We ran PBEsol on CoCuGaSb (space group Pmc21) (+2% biaxial strain in the (001) plane, other dimensions held) and found that its mean distance to the closest neighbouring atom is 2.453 Å, its distance from gallium to the closest atom in its first coordination shell is 2.371 Å and its maximum first-shell bond length around gallium is 2.601 Å.
When NbW6 (space group C2/m) (+3% biaxial strain in the (001) plane, other dimensions held) is calculated with PBE, the mean distance to the closest neighbouring atom is 2.768 Å, the distance from niobium to the closest atom in its first coordination shell is 2.768 Å and the maximum first-shell bond length around niobium is 2.880 Å.
When InAlBi2 (space group R-3m) (on the lattice of InAlSb2) is calculated with PBEsol, the mean distance to the closest neighbouring atom is 2.892 Å and the average of the 6 shortest interatomic distances from the Bi site is 2.939 Å.
When Pb4C3Ge (space group Amm2) (-3% biaxial strain in the (010) plane, other dimensions held) is calculated with r2SCAN, the mean distance to the closest neighbouring atom is 2.326 Å, the distance from carbon to the closest atom in its first coordination shell is 2.265 Å and the maximum first-shell bond length around carbon is 2.428 Å.
We ran PBEsol on GaO3Sc (space group R-3) (on the lattice of GaAlO3) and found that its mean distance to the closest neighbouring atom is 1.871 Å and its average of the 6 shortest interatomic distances from the Sc site is 2.017 Å.
We ran PBE on ordered Mg0.5Zn0.5O (space group P-4m2) (-2.4% biaxial strain in the (110) plane, other dimensions held) and found that its mean distance to the closest neighbouring atom is 1.960 Å, its distance from zinc to the closest atom in its first coordination shell is 1.976 Å and its maximum first-shell bond length around zinc is 1.976 Å.
When Cl4CsIn (space group P42/nmc) (-2.25% biaxial strain in the (001) plane, other dimensions held) is calculated with PBEsol, the mean distance to the closest neighbouring atom is 2.556 Å, the distance from cesium to the closest atom in its first coordination shell is 3.531 Å and the maximum first-shell bond length around cesium is 3.531 Å.
We ran PBE on Ba2HfO6Re (space group P4/mmm) (+1.12% shear strain between [110] and [001]) and found that its mean distance to the closest neighbouring atom is 2.221 Å, its distance from oxygen to the closest atom in its first coordination shell is 2.053 Å and its maximum first-shell bond length around oxygen is 2.122 Å.
When AsB2N (space group P-6m2) (on the lattice of B2NP) is calculated with rVV10, the mean distance to the closest neighbouring atom is 1.690 Å and the average of the 3 shortest interatomic distances from the As site is 1.690 Å.
When C2Se2Zn (space group Pc) (on the lattice of CdC2Se2) is calculated with PBEsol, the mean distance to the closest neighbouring atom is 1.837 Å and the average of the 3 shortest interatomic distances from the Zn site is 2.267 Å.
We ran rev-vdW-DF2 on Mo3NbSe8 (space group P-6m2) (on the lattice of NbMo3S8) and found that its mean distance to the closest neighbouring atom is 2.517 Å and its average of the 3 shortest interatomic distances from the Se site is 2.517 Å.
We ran PBE on ordered Fe3Ge0.5Si0.5 (space group P4/mmm) (+2% biaxial strain in the (001) plane, other dimensions held) and found that its mean distance to the closest neighbouring atom is 2.567 Å, its distance from iron to the closest atom in its first coordination shell is 2.554 Å and its maximum first-shell bond length around iron is 2.609 Å.
When BiNb6Sb (space group Pm-3) (-1.5% biaxial strain in the (001) plane, other dimensions held) is calculated with PBEsol, the mean distance to the closest neighbouring atom is 2.660 Å, the distance from bismuth to the closest atom in its first coordination shell is 2.908 Å and the maximum first-shell bond length around bismuth is 2.939 Å.
When W2MoO9 (space group Cmmm) (+1.6% uniaxial strain along [001], other dimensions held) is calculated with PBE, the mean distance to the closest neighbouring atom is 1.923 Å, the distance from molybdenum to the closest atom in its first coordination shell is 1.912 Å and the maximum first-shell bond length around molybdenum is 1.945 Å.
When S3Se4TeTl8 (space group P3m1) (on the lattice of In8TeS3Se4) is calculated with r2SCAN+D3(BJ), the mean distance to the closest neighbouring atom is 2.674 Å and the average of the 4 shortest interatomic distances from the Tl site is 2.713 Å.
We ran PBEsol on AlCu (space group R-3m) (-3% biaxial strain in the (0001) plane, other dimensions held) and found that its mean distance to the closest neighbouring atom is 2.552 Å, its distance from aluminum to the closest atom in its first coordination shell is 2.552 Å and its maximum first-shell bond length around aluminum is 2.666 Å.
When As2Ga3P (space group Imm2) (on the lattice of Ga3PSb2) is calculated with PBE, the mean distance to the closest neighbouring atom is 2.551 Å and the average of the 4 shortest interatomic distances from the As site is 2.614 Å.
We ran rev-vdW-DF2 on CNbP (space group R-3m) (on the lattice of CrPC) and found that its mean distance to the closest neighbouring atom is 2.206 Å and its average of the 15 shortest interatomic distances from the Nb site is 2.624 Å.
We ran PBEsol on a 2D slab of ordered MoS0.5Se1.5 (+2.25% biaxial strain in its plane) and found that its mean distance to the closest neighbouring atom is 2.467 Å, its distance between the outermost atomic planes is 3.326 Å, its distance from sulfur to the closest atom in its first coordination shell is 2.403 Å and its maximum first-shell bond length around sulfur is 2.412 Å.
When Al2GaInP4 (space group Pm) (+6.75% shear strain between [001] and [100]) is calculated with LDA, the mean distance to the closest neighbouring atom is 2.362 Å, the distance from gallium to the closest atom in its first coordination shell is 2.361 Å and the maximum first-shell bond length around gallium is 2.382 Å.
When ordered GaAs0.25Sb0.75 (space group Cmmm) (on the lattice of In4AsSb3) is calculated with r2SCAN, the mean distance to the closest neighbouring atom is 2.966 Å and the average of the 13 shortest interatomic distances from the Ga site is 3.404 Å.
We ran PBE on Al2AsSb (space group R3m) (+4.5% shear strain between [1-100] and [0001]) and found that its mean distance to the closest neighbouring atom is 2.538 Å, its distance from antimony to the closest atom in its first coordination shell is 2.630 Å and its maximum first-shell bond length around antimony is 2.690 Å.
When AuNiO2 (space group P-4m2) (+3.6% uniaxial strain along [110], other dimensions held) is calculated with PBEsol, the mean distance to the closest neighbouring atom is 2.001 Å, the distance from gold to the closest atom in its first coordination shell is 2.161 Å and the maximum first-shell bond length around gold is 2.166 Å.
We ran PBEsol on CuAu-ordered Ga2AsSb (space group P-4m2) and found that its mean distance to the closest neighbouring atom is 2.523 Å, its a-axis lattice constant is 4.167 Å, its cell parameter along the c axis is 5.889 Å and its average of the 4 shortest interatomic distances from the Ga site is 2.553 Å.
We ran PBEsol on Hf2N6Ti3V (space group Cm) (+1.5% uniaxial strain along [001], other dimensions held) and found that its mean distance to the closest neighbouring atom is 2.089 Å, its distance from hafnium to the closest atom in its first coordination shell is 2.096 Å and its maximum first-shell bond length around hafnium is 2.248 Å.
When a 2D slab of Sc2SeTe2 (+3% uniaxial strain in its plane, at right angles to a shortest lattice vector, other dimensions held) is calculated with PBE, the mean distance to the closest neighbouring atom is 2.802 Å, the distance between the outermost atomic planes is 6.601 Å, the distance from selenium to the closest atom in its first coordination shell is 2.649 Å and the maximum first-shell bond length around selenium is 2.667 Å.
We ran PBE on CsLiSO (space group P3m1) (on the lattice of RbLiSO) and found that its mean distance to the closest neighbouring atom is 2.113 Å and its mean radius of the first coordination shell around the cesium site is 3.130 Å.
We ran PBE on ordered Cd0.5Zn0.5S (space group P3m1) (+4.5% biaxial strain in the (0001) plane, other dimensions held) and found that its mean distance to the closest neighbouring atom is 2.480 Å, its distance from sulfur to the closest atom in its first coordination shell is 2.385 Å and its maximum first-shell bond length around sulfur is 2.608 Å.
We ran PBEsol on a 2D slab of GeSb2SeTe3 (+1.2% uniaxial strain in its plane, at right angles to a shortest lattice vector) and found that its mean distance to the closest neighbouring atom is 2.897 Å, its distance between the outermost atomic planes is 10.79 Å, its distance from selenium to the closest atom in its first coordination shell is 2.641 Å, its maximum first-shell bond length around selenium is 2.671 Å and its in-plane lateral strain is -0.316 %.
We ran PBE on AlGaO6Sc2 (space group R3) (on the lattice of Sc2InAlO6) and found that its mean distance to the closest neighbouring atom is 1.982 Å and its average of the 6 shortest interatomic distances from the Ga site is 2.127 Å.
We ran PBEsol on dititanium nitride (Ti2N) (space group P42/mnm) (on the lattice of Zr2N) and found that its mean distance to the closest neighbouring atom is 2.187 Å and its average of the 3 shortest interatomic distances from the Ti site is 2.237 Å.
When GaNi5Zn4 (space group P4/m) (-3.6% uniaxial strain along [001], other dimensions held) is calculated with PBE, the mean distance to the closest neighbouring atom is 2.467 Å, the distance from nickel to the closest atom in its first coordination shell is 2.454 Å and the maximum first-shell bond length around nickel is 3.038 Å.